[r2SCAN meta-GGA] twin boundary on the (21-33) plane of hcp Re: shortest Re-Re distance = 2.55 Å